Simulation summary

| crystal | case | theory | remark | result |
|---|---|---|---|---|
| amorphous Si0.46Y0.28Al0.26O1.44N0.2 | - | a learned potential | - | density 3.421 g/cm³; number density 76.880 atoms/nm³; mean coordination of the cations 4.813 |
| amorphous N40O20Si40 | Eu_{Si}, mean over sites | HSE | this method missed its lab check in oxides; a learned potential made the glass | vertical level above valence band (charge -1 to -2) 4.33 eV; vertical level below conduction band (charge -1 to -2) 0.36 eV; vertical level above valence band (charge -2 to -1) 2.65 eV; vertical level below conduction band (charge -2 to -1) 2.03 eV |
| amorphous ZnO-SiO2-SnO2-WO3 (molar ratio 47:21:17:15) | - | r2SCAN+rVV10 | a learned potential made the glass; this method failed its lab check; its conductivities tend to be low | Allen-Feldman thermal conductivity (600 K) 0.731 W/(m K) |
| amorphous Zr0.9Al0.1O1.3N0.43 | - | r2SCAN+rVV10 | a learned potential made the glass | mean Born charge (Al) 2.99 e; mean Born charge (N) -3.28 e; mean Born charge (O) -2.66 e; mean Born charge (Zr) 5.08 e |
| amorphous S38Sb27Ge21As14 | - | r2SCAN+rVV10 | a learned potential made the glass; this method failed its lab check; its conductivities tend to be low | Allen-Feldman thermal conductivity (600 K) 0.179 W/(m K) |
| amorphous ZrO2-Y2O3 (molar ratio 71:29) | - | r2SCAN+rVV10 | a learned potential made the glass | Cahill-Pohl minimum thermal conductivity at 300 K 1.0 W/(m K); Cahill-Pohl minimum thermal conductivity at high temperature 1.2 W/(m K); longitudinal speed of sound 5.81 km/s; transverse speed of sound 3.10 km/s |
| amorphous Si0.73Al0.27O0.52N0.89 | - | r2SCAN+rVV10 | a learned potential made the glass; this method failed its lab check; its conductivities tend to be low | Allen-Feldman thermal conductivity (600 K) 1.68 W/(m K) |
| amorphous Al2O3 | Gd on Al's site | HSE | this method failed its lab check; a learned potential made the glass; the carrier often lies away from the defect | standard deviation over sites of the transition level above valence band (+1/0) 0.31 eV |
| amorphous Hf0.57Al0.43O1.25N0.35 | - | r2SCAN+rVV10 | a learned potential made the glass | harmonic heat capacity (500 K) 0.409 J/(g K); harmonic heat capacity (600 K) 0.426 J/(g K) |
| amorphous Te85Sb15 | - | r2SCAN+rVV10 | a learned potential made the glass | harmonic heat capacity (500 K) 0.195 J/(g K); harmonic heat capacity (600 K) 0.196 J/(g K) |
| amorphous HfO2-Ta2O5-SiO2 (molar ratio 76.1:8.7:15.2) | - | r2SCAN+rVV10 | a learned potential made the glass | harmonic heat capacity (100 K) 0.121 J/(g K); harmonic heat capacity (150 K) 0.181 J/(g K); harmonic heat capacity (200 K) 0.228 J/(g K); harmonic heat capacity (250 K) 0.265 J/(g K); harmonic heat capacity (300 K) 0.293 J/(g K); harmonic heat capacity (400 K) 0.329 J/(g K) |
| amorphous HfO2-SiO2-Al2O3 (molar ratio 76.7:19.7:3.6) | - | r2SCAN+rVV10 | a learned potential made the glass | Cahill-Pohl minimum thermal conductivity at 300 K 0.89 W/(m K); Cahill-Pohl minimum thermal conductivity at high temperature 0.98 W/(m K); longitudinal speed of sound 4.61 km/s; transverse speed of sound 2.49 km/s |
| amorphous Nb2O5-La2O3-SiO2 (molar ratio 68.2:18.7:13.1) | - | r2SCAN+rVV10 | a learned potential made the glass; this method failed its lab check; its conductivities tend to be low | Allen-Feldman thermal conductivity (600 K) 0.856 W/(m K) |
| amorphous W76Mo24 | - | r²SCAN | a learned potential made the glass; some cells are partly ordered; this method failed its lab check | total thermal conductivity at 300 K 6.50 W/(m K); electronic thermal conductivity at 300 K 5.88 W/(m K); vibrational thermal conductivity at 300 K 0.62 W/(m K) |
| amorphous Se44Sb34As22 | - | r2SCAN+rVV10 | a learned potential made the glass; this method failed its lab check; its conductivities tend to be low | Allen-Feldman thermal conductivity at 300 K 0.160 W/(m K); thermal diffusivity at 300 K 0.120 mm²/s |
| amorphous Ga40O60 | In_{Ga}, mean over sites | HSE | this method missed its lab check; a learned potential made the glass; only 2 of 6 sites gave a value | vertical level above valence band (charge -1 to -2) 4.38 eV; vertical level below conduction band (charge -1 to -2) -0.63 eV |